DFT results

formula	system	theory	remark	E_seg relative to a substitutional site in bulk Mo (negative if bound) [eV]
Mn impurity at the Sigma 3 (111) symmetric tilt boundary about [1-10] in bcc Mo	solute on the Mo site 1.9 Å away from the interface plane, boundary area of 0.69 nm² per solute atom	DFT-r2SCAN	this method missed its lab check	-0.07